Calculated properties

MS2 gives orthorhombic MgTa2Se2S2 (space group Pnnm) (remark: doubtful: it includes the strain energy of another functional's geometry) a ΔE_mix vs. Pnnm MgTa2S4 and Pnnm MgTa2Se4 of 8.297 meV atom⁻¹. HSE06 predicts that orthorhombic MgTa2Se3S (space group Pmn21) (remark: doubtful: it includes the strain energy of another functional's geometry) has a ΔE_mix vs. Pnnm MgTa2S4 and Pnnm MgTa2Se4 of 6.998 meV atom⁻¹.